First-principles data

1. KFeTi₂O₆ [C2/c]: r2SCAN+U volume per atom 15.4 Å³ per atom
2. Ba₂Pd₂Si [Fdd2]: DFT (r2SCAN) volume per atom 25.9 Å³ per atom
3. ordered Hf₀.₃₇₅Zr₀.₅Ti₀.₁₂₅ [Pmm2]: DFT (r2SCAN) volume per atom 22.3 Å³ per atom
4. LaCuAu [P-6m2]: DFT (r2SCAN) volume per atom 22.6 Å³ per atom
5. RbPbRhCl₆ [P312]: r2SCAN+rVV10 volume per atom 31.0 Å³ per atom
6. CuPuCl₆ [C2/m]: r2SCAN+rVV10 volume per atom 25.6 Å³ per atom
7. Ti₃Rh₁₂Sn [P4/mmm]: DFT (r2SCAN) volume per atom 14.2 Å³ per atom
8. Ca₃SbP [C2/m]: r2SCAN+rVV10 volume per atom 27.9 Å³ per atom
9. GdNpRu₂ [P4/mmm]: DFT (r2SCAN) volume per atom 19.7 Å³ per atom
10. Rb₃AcF₇ [Cm]: DFT (r2SCAN) volume per atom 23.0 Å³ per atom
11. PtAuZn₂ [Cmmm]: DFT (r2SCAN) volume per atom 14.8 Å³ per atom
12. Ra₂CaOsO₆ [Fm-3m]: DFT (r2SCAN) volume per atom 15.1 Å³ per atom